Calculated properties

According to DFT-LDA, ZrO₂:(Ca,Mo) in the polar Pca2₁ phase, on 6.25% and 6.25% of cation sites respectively (fully relaxed, one Zr₂₈Ca₂Mo₂O₆₄ SQS, uniform switching through the tetragonal P4_2/nmc structure) (remark: not checked against measurements; probably an upper bound) has a transition-state energy for polarization switching, relative to the initial polar state of 20.1 meV per formula unit.

At the DD-r2SCAN level, a Sr dopant on a Ga site in monoclinic gallium(III) oxide (Ga site, CN = 6 (O), d_avg = 2.00 Å, M = 2 μB (q = +1), 1 μB (q = 0), metastable at q = 0) (remark: the same atoms are lower as another defect; the host also self-traps holes; such values missed their lab check) shows a photon energy of vertical emission on hole capture at charge 0, if radiative of 0.15 eV and a vertical excitation energy from the VBM to the defect level, initial charge state +1 of 2.75 eV.

According to r²SCAN, an O atom (bonded to 2 In and 1 Ga; 3.73 Å from the defect) at an O vacancy (charge 0; the missing O was bonded to 4 In; nearest metals In at 1.8 Å, In at 2.0 Å, In at 2.4 Å, In at 2.6 Å and In at 3.3 Å) in a-InGaO (In:Ga = 3:1) (remark: not checked against measurements; a learned potential made the glass; it may ionize in a larger cell; with the core hole its sign may differ) has an initial-state O 1s core-level binding energy shift relative to the O average in the defect-free film of -0.32 eV and an O 1s BE shift (initial state only, same atom, defective minus pristine) of -0.11 eV.

According to r2SCAN+rVV10, the reaction Si3H8(g) → Si3H7* + H* (dissociative adsorption; Si3H7 goes to the Ge rest atom and H to the Ge adatom) at an adatom and the nearest rest atom (bare Ge and bare Ge) on clean Ge(111)-(2×2) adatom reconstruction (1.66 nm² surface cell) (remark: this method missed its lab check on barriers) has a forward reaction barrier from the adsorbed state of 0.59 eV, a relative energy of the transition state (zero = separated reactants) of 0.13 eV, a reverse barrier of 1.35 eV and a ΔE‡_overall, largest rise from any state to a subsequent one of 0.59 eV.

At the optB88-vdW//rev-vdW-DF2 level, the reaction Al(N(CH3)2)3* → Al(N(CH3)2)2* + N(CH3)2* on Al/Sc-terminated Al3Sc(111) precovered with 10.3 Sc per nm² (surface cell area 2.03 nm²) (remark: the same calculation in rev-vdW-DF2 missed its lab check on clean surfaces' barriers; the surface itself rearranges) shows a forward barrier Ea,fwd, referenced to the adsorbed reactant of 0.22 eV, an apparent activation barrier, referenced to the gas-phase reactant of -3.68 eV and a ΔETS relative to the clean surface (gas-phase reference for both) of -2.09 eV.

According to ωB97X-D3(BJ), the reactant complex of the gas-phase protolysis MoHCp(CO)3 + HCOOH → MoH(HCOO)(CO)3 + CpH (calculated as a singlet) has a r_H–C (bond formed during the reaction) of 3.05 angstrom and a H-C Mayer bond order (bond formed by the reaction) of 0.00.

According to DD-r2SCAN, a pair made of a Ta dopant on a Hf site and a H interstitial defect in monoclinic hafnia (total magnetic moment 1 μB for q = -1 and 2 μB for q = -2, metastable configuration at q = -1) (remark: the pair isn't bound at some charges; such barriers missed their lab check, and real ones can be far lower) has a classical barrier for electron capture at charge state -1 (configuration-coordinate diagram) of 0.00 eV and an electron capture barrier from Marcus theory (initial charge state -1) of 0.00 eV.

According to LAK on r2SCAN+rVV10 geometries, Re-doped 2H-MoS₂ (P63/mmc) with 4.17% of Mo sites substituted (7.7×10²⁰ cm⁻³) (bulk layered material, ordered neutral dopants, lattice constants fixed at pristine r2SCAN+rVV10 values, SOC neglected) (remark: the same calculation in HSE06 missed its lab check; the sampled k-points may miss some valleys) has an electron optical mass in the jellium-doped pure host at equal carrier density of 0.730 mₑ and an intraband plasma frequency of the pure host at equal electron doping with a homogeneous neutralizing background of 1.21 eV.

According to LAK on r2SCAN geometries, Ge:V (Fd-3m, [V] = 6.8×10²⁰ cm⁻³, 1.56% of Ge sites) (neutral dopants on a regular lattice, r2SCAN cell of the dopant-free crystal, SOC off, L valley used for the CBM) (remark: the same calculation in HSE06 missed its lab check) has a theoretical Eg(doped) − Eg(undoped), taken between host-like band edges of 0.159 eV.

According to rev-vdW-DF2//r2SCAN+rVV10, the reaction 1/2 O2(g) → O(surface) on initially bare ZrN(100), after adsorbing 7.2 O per nm² (0.84 nm² cell) (remark: not checked against measurements; a rebuilt layer, which a real surface needn't reach; the slab may be too thin) has a mean energy of reaction for building up this coverage from zero of -3.99 eV and a mean energy of reaction for raising the coverage from 4.8 per nm² to this value of -4.13 eV.

At the RPBE//rev-vdW-DF2 level, the CH₃CH₂OH* → CH₃CH₂O* + H* step on an Ru(0001) slab with 1.9 chd per nm² already adsorbed (1.59 nm² cell, chd: 1,3-cyclohexadiene) (remark: not checked against measurements) shows a reaction energy with each species adsorbed separately of -0.57 eV.

According to ωB97X-D3(BJ), gaseous Y(OH)(OiPr)2⁻ (doublet, anion of: hydroxodiisopropoxoyttrium) has a ZPE of 5.611 eV.

According to PBEsol ΔSCF on r2SCAN+rVV10 geometries, an O atom (in CHO2; bonded to C, and to Zn of the surface; one of 2 alike) of reacted HCOOH (split into CHO2 (on Zn) and H (on O)) on bare wurtzite ZnO(10-10) (coverage 0.75 per nm²) (remark: other products may be lower) has an O 1s core ionization energy (relative to the vacuum level of the surface with no adsorbate, calibrated using one experimental peak) of 537.37 eV and an O 1s binding energy shift relative to the substrate peak of 1.76 eV.

At the r2SCAN+rVV10 level, the W/o-Hf₀.₅Zr₀.₅O₂/W stack in short circuit ((001)-oriented Pca2_1 film, (110)-oriented metal) (8 cation planes thick, ordered alloy, bcc W strained to fit the film, abrupt single-domain model, polarization counted from cubic fluorite, with Pt in place of the metal of the electrode's first plane at its top interface, polarized away from the top interface, planes counted from the interface that the polarization points away from) (remark: not checked against measurements; an electrode reconstructed) shows a cation–anion polar displacement along the film normal in cation plane 2 of 0.27 angstrom, a cation–anion polar displacement along the film normal in cation plane 3 of 0.28 angstrom, a cation–anion polar displacement along the film normal in cation plane 4 of 0.28 angstrom, a cation–anion polar displacement along the film normal in cation plane 5 of 0.28 angstrom, a cation–anion polar displacement along the film normal in cation plane 6 of 0.29 angstrom and a cation–anion polar displacement along the film normal in cation plane 7 of 0.29 angstrom.

According to PBEsol + non-self-consistent spin-orbit coupling on rescaled r2SCAN geometries, a free-standing 1.49 nm diameter [110] nanowire of AuAl₂ (purple gold) (space group Fm-3m, No. 225) (longitudinal transport at 300 K, one 41-atom Al₂₇Au₁₄ unit per period) (remark: not checked against measurements; partly reconstructed from the ideal cut) has a ballistic conductance Gb with EF shifted by -0.2 eV of 9.41 G₀, a ballistic conductance Gb with EF shifted by -0.1 eV of 9.53 G₀, a ballistic conductance Gb with EF shifted by +0.1 eV of 10.9 G₀ and a ballistic conductance Gb with EF shifted by +0.2 eV of 10.9 G₀.

According to HSE, a Si vacancy near the interface of HfO2 on Si(001) (4.6 Å into the Si from interface 2, the lower (001) face of Si against HfO2, at a site bonded to 4 Si) (remark: one site in one model; the defect moves or rebonds away from this site; this method missed its lab check) has an A_iso(29Si) of the atom with the highest spin population, q = -1 of -277.7 MHz.

At the r²SCAN level, a W interstitial defect in ordered Mg₀.₂₅Zn₀.₇₅Se (space group P-43m, No. 215) (ordered alloy) (remark: this charge state isn't settled) shows a tungsten Bader net charge at a total defect charge of 0 of 0.53 e and a tungsten Bader net charge at a total defect charge of -1 of 0.47 e.

According to HSE, a W dopant on an Al site in α-aluminum oxide (net spin moment: 1 μB for charge -2, 0 μB for charge -3) (remark: one charge is never the lowest (negative U); a lower state was found) has a (2-/3-) level relative to the valence band maximum of 7.50 eV and a (2-/3-) level's depth below the conduction band minimum of 0.61 eV.

According to optB88-vdW//rev-vdW-DF2, surface decomposition of CH₂NH₂* to CHNH₂* + H* on the Al termination of NiAl(100) (remark: not checked against measurements) has a reaction energy with each species adsorbed separately of 0.16 eV.

At the r2SCAN ΔSCF on HSE06 geometries level, an added N atom (bonded to 4 Si at 1.76 to 1.96 Å; 2.3 Å into the 4H-SiC from the interface) at N on C's site with added H (charge +2; 0.5 Å into the 4H-SiC from the interface) in a stack of 4H-SiC(11-20)/SiO₂ interface structure (remark: atoms' shifts narrowly missed their lab check; one small model of the interface) shows a binding-energy separation between the N 1s core level and the 4H-SiC VBM (calibrated with one measured line) of 399.00 eV.

According to PBEsol ΔSCF on r2SCAN+rVV10 geometries, an S atom (bonded to 2 H, and to Ga of the surface) of intact adsorbed H2S on bare In₀.₅Ga₀.₅As (110) substrate (areal coverage of 0.69 per square nanometer) (remark: not checked against measurements; the alloy is an ordered stand-in) has a S 2p3/2 CLS relative to S coordinated to 2 H in an isolated H₂S molecule of -1.92 eV.

According to r²SCAN, a Ni dopant on an In site in ordered In₀.₅Al₀.₅P (space group P-4m2, No. 115) has a distance between Ni and its nearest neighbor P in the -1 charge state of 2.33 angstrom, a Ni off-site displacement, q = -1 of 0.12 angstrom, a distance between Ni and its nearest neighbor P in the -2 charge state of 2.29 angstrom and a Ni off-site displacement, q = -2 of 0.01 angstrom.

At the binary-encounter-Bethe (BEB) theory on G0W0 levels//ωB97X-D3(BJ) level, gaseous Nb(SH)2 (name: bis(sulfanyl)niobium) (remark: not checked against measurements) shows an electron-impact ionization rate constant (Maxwellian EEDF, Te = 2 eV) of 1.1e-15 m³/s, an electron-impact ionization rate constant (Maxwellian EEDF, Te = 3 eV) of 6.7e-15 m³/s, an electron-impact ionization rate constant (Maxwellian EEDF, Te = 5 eV) of 3.4e-14 m³/s and an electron-impact ionization rate constant (Maxwellian EEDF, Te = 10 eV) of 1.4e-13 m³/s.

At the harmonic transition-state theory on RPBE//rev-vdW-DF2 level, the elementary step CH₃CH₂CH₂CH₃* → CH₃CH₂CH₂CH₂* + H* at the Al/Ru-terminated (110) surface of RuAl (remark: the reactant is unbound in this method, so this means little) shows a base-10 logarithm of the forward reaction rate constant in s⁻¹ at 200 °C of 4.7, a base-10 logarithm of the forward reaction rate constant in s⁻¹ at 300 °C of 6.0 and a base-10 logarithm of the forward reaction rate constant in s⁻¹ at 400 °C of 7.0.

According to GGA-PBEsol, the band of the C-H stretch of CH bonded to two C (4 modes per cell) at the reacting site after the step Si-H* + CoCp2 → Si-C5H5* + CoH(C5H5) on H-terminated Si(100)-(2×1) (one H per dimer atom) (cell area 1.2 nm²) (remark: the product may have lower forms) has an intensity-weighted mean harmonic frequency of 3122 cm^-1.

At the harmonic transition-state theory on RPBE//rev-vdW-DF2 level, the surface reaction H₂O_ads → OH_ads + H_ads on Mo(110) with 12.5 × 10¹⁴ cm⁻² of preadsorbed CO (surface cell area 1.12 nm²) (remark: any barrier to entering the layer is left out) shows a log10 of the unblocked reaction probability per gas-surface encounter at 300 °C (no blocking by the layer) of -15.1.

According to optB86b-vdW on r2SCAN geometries, dissolved Co in IrSi (iridium monosilicide) (space group Pnma, No. 62) (chemical potentials bounded by the elemental phases or spontaneous vacancy formation, competing compounds not considered) (remark: the same calculation in r2SCAN missed its lab check; this route is in doubt) has an equilibrium Ea for Si-vacancy-assisted diffusion from the ground-state site, Ir-rich of 3.83 eV and a Q (V_Si mechanism, equilibrium, Si-rich, from the most stable site) of 7.71 eV.

At the r2SCAN-D4//ωB97X-D3(BJ) level, the gas-phase dissociative ionization e⁻ + LaCl3(PMe3) → LaCl2(PMe3)⁺ + Cl + 2 e⁻ (remark: not checked against measurements) shows a thermodynamic energy threshold E_thr at 0 K of 10.48 eV.

According to PBEsol on HSE06 geometries, a pair made of a Ca dopant on an Y site and a Hf dopant on an Y site in cubic yttria (space group Ia-3, No. 206) (charge -1, spin 1/2, on the Y site with 6 O at a mean 2.28 Å and the Y site with 6 O at a mean 2.28 Å, about C1 symmetry, nucleus: O with 4 Y at 2.22 to 2.28 Å, 4.15 Å from the atom with the most spin) has a ¹⁷O isotropic hyperfine coupling constant of -14.1 MHz, an axial component of the ¹⁷O hyperfine tensor, (A∥ − A_iso)/2 of -2.96 MHz, a quadrupolar coupling constant χ of oxygen-17 of -0.87 MHz and an integrated spin magnetization in the atom's Voronoi volume of 0.060 electrons.

At the DD-PBE0 level, substitutional F on the O site in amorphous Ga-Zn-O (Ga:Zn = 1:2) (averaged over sites, EF = CBM, ½F₂ and ½O₂ references) (remark: a learned potential made the glass; not checked against measurements) shows a defect formation energy, q = +1 of 0.01 eV.

At the r²SCAN level, an O atom (bonded to 2 In and 1 Zn; 2.38 Å from the defect) at an O vacancy with one H 3.5 Å away (charge -1; as H on metal; the missing O was bonded to 3 In and 1 Zn; the metals nearest to the vacant site are In at 1.9 Å, In at 2.2 Å, In at 2.2 Å, In at 2.4 Å and Zn at 2.9 Å) in amorphous indium gallium zinc oxide with an atomic ratio of In:Ga:Zn = 4:2:3 (remark: such values missed their lab check; a learned potential made the glass; it may ionize in a larger cell; metals trap two of the electrons, and in HSE06 such forms are almost never as stable as charge +1) shows a nuclear quadrupole coupling constant C_Q of ¹⁷O of 5.06 MHz and an EFG tensor asymmetry of 0.69.

According to HSE, a pair made of a C dopant on an O site and a W dopant on a Hf site in ordered Hf₀.₅Zr₀.₅O₂ (space group Pc, No. 7) (polar orthorhombic phase, Hf and Zr in alternate (001) planes, charge -1, spin 1/2, on the O site with 1 Hf and 2 Zr at a mean 2.11 Å, about C1 symmetry, nucleus: O with 1 Hf at 2.04 Å, 1 W at 2.09 Å and 1 Zr at 2.11 Å, 2.09 Å from the atom with the most spin) has a ¹⁷O isotropic hyperfine coupling constant of -1.40 MHz, an axial component of the ¹⁷O hyperfine tensor, (A∥ − A_iso)/2 of -5.23 MHz, a quadrupolar coupling constant χ of oxygen-17 of -2.40 MHz, an asymmetry parameter of the electric-field-gradient (EFG) tensor of 0.84, an integrated spin magnetization in the atom's Voronoi volume of 0.051 electrons and a p contribution to the site's PAW-sphere spin magnetisation of 0.016 electrons.